First-principles data

DFT-HSE06 predicts that the Ir_Si defect in beta-silicon nitride (defect charge -1, total spin 1, approximate point group Cs) (remark: the ground state is unsure) has a total iridium spin population of 1.21 electrons, a total nitrogen spin population of 0.66 electrons and a total silicon spin population of 0.13 electrons.